First-principles data

| Crystal | Symmetry | System | Functional | Remark | Result |
|---|---|---|---|---|---|
| hafnium oxide | Pca2_1, no. 29 | C dopant on an O site, minimum-energy configuration at every charge state | DD-r²SCAN | the supercell may bias an open shell's anisotropy; not checked against measurements | slope of the formation energy with tensile biaxial strain in the (001) plane (charge +1, Fermi level at the valence band top) -304 meV/%; slope of the formation energy with tensile strain under uniaxial stress along [100] (charge +1, Fermi level at the valence band top) -144 meV/% |
| bilayer of WSSe (S-W-Se from the bottom) on MoSSe (Se-Mo-S from the bottom) in AbA BcB stacking | - | anion positions in capital letters, lowest plane first, strained to remove the lattice mismatch | optB86b-vdW | not checked against measurements | valence band maximum relative to the vacuum above -4.784 eV; conduction band minimum relative to the vacuum above -3.854 eV |
| silicon-I | - | substitutional Fe impurity, q = -1, S = 1/2, n_def = 1 × 10²⁰ cm⁻³, no scattering by free electrons or holes | HSE06 (partly with r²SCAN force constants) + T-matrix and Boltzmann transport | the same calculation in r2SCAN missed its lab check on dopants that give free carriers; leaves out scattering by the defect's spin or reorientation; rough, as its electronic state depends on the k-points | lattice thermal conductivity at 200 K 57.3 W/(m K); lattice thermal conductivity at 400 K 39.0 W/(m K); lattice thermal conductivity at 600 K 30.1 W/(m K) |
| asymmetric 8.2° tilt grain boundary about [0001], (1 -2 1 0)/(3 -8 5 0) in hcp Ru | - | - | DFT (r2SCAN) | a lower structure may exist | excess volume per area 0.17 Å; shortest Ru-Ru distance 2.20 Å |
| low-density amorphous InGaZnO4 (4.75 g/cm³) | - | Zn atom (bonded to 4 O; 3.54 Å from the defect) at an O vacancy holding one H (charge +1; as H on metal; the missing O was bonded to 2 In, 1 Ga and 1 Zn; nearest metals Zn at 2.1 Å, Ga at 2.2 Å, In at 2.6 Å, In at 2.7 Å and Ga at 3.3 Å) | DFT (r2SCAN) | such values missed their lab check; a learned potential made the glass | quadrupole coupling C_Q of ⁶⁷Zn 34.8 MHz; field-gradient asymmetry η 0.11 |
| a-InGaZnO (In:Ga:Zn = 3:1:1) | - | O atom (bonded to 2 In and 2 Zn at 2.01 to 2.25 Å), quenched, defect-free, sample ID 4 | r²SCAN with semicore states | such values missed their lab check; a learned potential made the glass | quadrupole coupling C_Q of ¹⁷O 3.93 MHz |
| CCHCCHC adsorbed on Ni(111) | - | - | rev-vdW-DF2 | - | shortest bond from adsorbate C to surface Ni 1.83 Å; longest C-C bond length within the adsorbate 1.45 Å; C-H bond length within the adsorbate 1.10 Å |
| the gas-phase dissociative ionization e⁻ + SiO → Si⁺ + O + 2 e⁻ | - | - | r²SCAN-D4//ωB97X-D3(BJ) | not checked against measurements | thermochemical threshold energy at 0 K 16.33 eV |
| a-InGaZnO (In:Ga:Zn = 3:1:2) | - | O atom (bonded to 3 In at 2.07 to 2.15 Å), quenched, defect-free, sample ID 5 | DFT (r2SCAN) | such values missed their lab check; a learned potential made the glass | quadrupole coupling C_Q of ¹⁷O 5.03 MHz; field-gradient asymmetry η 0.55 |
| α-cristobalite SiO2(101) terminated by 4.9 non-geminal single silanol groups per nm² | - | reaction O-SiH3* + N2H4 → O-SiH2(NHNH2)* + H2 (co-reactant's ligand exchange; following O-H* + SiH3(NiPr2) → O-SiH3* + HNiPr2; the grafted Si is bonded to one O of the surface), 1.63 nm² slab cell | r²SCAN+rVV10 | this method missed its lab check on barriers; a higher saddle may lie on the way | activation barrier (from the adsorbed state) 1.37 eV; transition-state energy (relative to the separated reactants) 0.40 eV; reverse barrier (from the adsorbed products) 1.39 eV |
| hydroxylated α-Al2O3(0001) (15.3 bridging OH/nm²) | - | F atom (bonded to Sn; one of 2 alike) of intact adsorbed SnF4, adsorption density 0.73 nm⁻² | r²SCAN on r²SCAN+rVV10 geometries | at best metastable, as a reacted form is lower; a bond of the surface opens | Bader charge of F (ground state) -0.71 e; Bader charge of F (with the core hole, counting its charge) 0.04 e; adsorbate's gain of Bader electrons with the core hole (which overstates the charge transfer) 0.17; range of the initial-state F 1s shifts over the like atoms (highest less lowest) 0.11 eV |
| gaseous YCl(NHMe) | - | name: chloro(methylamido)yttrium | ωB97M-V//ωB97X-D3(BJ) | not checked against measurements | adiabatic ionization energy 5.85 eV |